| Compound | System | Functional | Remark | Shortest interfacial F-Ti bond, adsorbate F to substrate Ti [Å] |
|---|---|---|---|---|
| HF adsorbed on the bare (0001) facet of Ti | coverage 0.84 per nm², reacted: split into F (on Ti) and H (on Ti), 1 F-H bond opened | vdW-DF2 | - | 2.13 |
| BF3 adsorbed on bare C54-TiSi2(001) | coverage 0.64 per nm², intact | optB88-vdW | the thin slab distorts; the surface is metastable, as it has a lower form | 2.21 |